DFT results

At the DFT (r2SCAN) level, IrInO4 (110) in #109 (9.3 Å thick film) (remark: doubtful: the gap is so narrow that the bands may be crossed or inverted) shows a theoretical lowest direct bandgap of 0.122 eV.